Crystal, Symmetry, Case, Theory, Intragrain lattice thermal conductivity along a for a grain size of 100 nm [W/(m·K)], Grain-interior phonon thermal conductivity parallel to b at 100 nm grain size [W/(m·K)], Lattice thermal conductivity along the c axis within a single 100 nm grain [W/(m·K)]
LiBeN, P21/c, at 300 K, DFT (r2SCAN), 11, 11, 19